Computed values

1. hexagonal-diamond Ge, (11-20) facet, H-terminated 6.0 Å slab: PET-OMAD-S (machine-learned potential) γ (relative to bulk and molecular H2) 0.324 J m-2
2. 2H-SiC (P63mc), (11-20) surface, 6.2 Å film, hydrogen-capped: SevenNet-l3i5 (machine-learned potential) γ (relative to bulk and molecular H2) -0.080 J m-2
3. SiGe (Pmma), (1 0 0) facet, H-terminated 9.8 Å slab: r²SCAN (remark: doubtful: it includes the strain energy of another functional's geometry) γ (relative to bulk and molecular H2) 0.238 J m-2